First-principles data

| crystal | space group | case | functional | remark | result |
|---|---|---|---|---|---|
| Cd3Hg2S4Te | Imm2, no. 44 | (1 0 0) face, slab thickness = 8.5 Å | HISS | - | theoretical Eg 1.9 eV |
| Nb2Ni3Si Laves phase | - | neutral Si vacancy defect, 36-atom supercell, referenced to the pure elements | r²SCAN | - | defect formation energy 3.9 eV |
| Tl5BiTe4 | C2/m | (110) surface, 8.8 Å film | r²SCAN | - | valence band maximum below the vacuum level 4.7 eV |
| Hf3TiC4 | Pmmm, no. 47 | neutral Ti-on-Hf antisite defect (site 2 of 2), 32 atoms per supercell | PBEsol | - | average DOS within approximately ±0.4 eV of the Fermi level 0.154 states/eV per atom |
| LaTi2Ir2 | I4/mmm, no. 139 | - | BEEF-vdW | - | average DOS within approximately ±0.4 eV of the Fermi level 0.916 states/eV per atom |
| MgYSc2Cu4 | R-3m | neutral B interstitial, 32-atom cell, from the pure elements | r²SCAN | doubtful | defect formation energy 0.5 eV |
| La2PdCu | Amm2 | (010) surface, 3.9 Å film | r²SCAN | - | WF 2.5 eV |
| Co2NiAl3 | P4/mmm | (101) surface, 10.7 Å film | PBEsol | - | theoretical Eg 0.0 eV |
| RhPt2Sn4 | C2/m, no. 12 | - | HSE06 | - | theoretical Eg 0.0 eV |
| Hg3STe2 | Cmc21, no. 36 | (0 1 0) face, slab thickness = 3.8 Å | HISS | - | valence band maximum below the vacuum level 5.8 eV |
| Mg2CdZnO4 | Pm | neutral Mg-on-Cd antisite (site 2 of 2), 32-atom cell, from the pure elements | r²SCAN+D3(BJ) | doubtful: it includes the strain energy of another functional's geometry | defect formation energy -3.5 eV |
| MgSn3Zn2O6 | Cm, no. 8 | neutral Mg-on-Zn antisite defect (site 1 of 2), 24 atoms per supercell | r²SCAN+D3(BJ) | - | theoretical largest energy gap near the Fermi level 2.407 eV; theoretical energy of the lowest unoccupied state relative to the highest occupied state 2.407 eV |